Simulation summary

Compound & System & Method & Remark & Result \\
\hline
amorphous InGaZnO4 with a low mass density of 4.75 g cm⁻³ & In atom (neighbours O at 2.05, 2.06, 2.19, 2.25 and 2.31 Å; nearest metal In at 3.20 Å; 2.76 Å from the defect) at interstitial H (charge +1; as a hydroxyl; nearest metals In at 2.8 Å, In at 2.8 Å, Ga at 2.8 Å, In at 2.9 Å and Ga at 2.9 Å) & r2SCAN & not checked against measurements; a learned potential made the glass; without the cell's charged background, about 0.2 eV higher per unit of positive charge; with the core hole its sign may differ & initial-state In 1s binding-energy shift (relative to its element's mean in the defect-free film) 0.68 eV; initial-state In 1s binding-energy shift (relative to the same atom without the defect) 0.44 eV \\
a-In–Ga–Zn–O with cation ratio In:Ga:Zn = 2:1:1 & In atom (with a share of the trapped electrons; neighbours O at 2.13, 2.16, 2.17 and 2.39 Å; nearest metal Zn at 2.88 Å; 1.91 Å from the defect) at an O vacancy (charge 0; the missing O was bonded to 2 In and 2 Zn; nearest metals Zn at 1.6 Å, In at 1.9 Å, In at 2.2 Å, Zn at 2.4 Å and In at 3.5 Å) & r2SCAN & not checked against measurements; a learned potential made the glass; with the core hole its sign may differ & initial-state In 1s binding-energy shift (relative to its element's mean in the defect-free film) 0.71 eV; initial-state In 1s binding-energy shift (relative to the same atom without the defect) 0.67 eV \\
a-In–Ga–Zn–O with cation ratio In:Ga:Zn = 4:1:1 & In atom (neighbours O at 2.01, 2.11, 2.12, 2.20 and 2.25 Å; nearest metal In at 3.16 Å), defect-free, quenched sample 1 & r2SCAN & not checked against measurements; a learned potential made the glass & initial-state In 1s binding-energy shift (relative to its element's mean in the defect-free film) 0.17 eV \\
a-In–Ga–Zn–O with cation ratio In:Ga:Zn = 3:1:1 & In atom (bonded to 6 O; 2.67 Å from the defect) at interstitial H (charge -1; as a hydroxyl; nearest metals In at 2.7 Å, In at 2.8 Å, In at 2.9 Å, Ga at 2.9 Å and Zn at 3.1 Å) & r2SCAN & not checked against measurements; a learned potential made the glass; it may ionize in a larger cell; metals trap two of the electrons, and in HSE06 such forms are almost never as stable as charge +1; includes a lasting rearrangement of the glass; without the cell's charged background, about 0.2 eV higher per unit of positive charge; with the core hole its sign may differ & initial-state In 1s binding-energy shift (relative to its element's mean in the defect-free film) 0.15 eV; initial-state In 1s binding-energy shift (relative to the same atom without the defect) 0.47 eV \\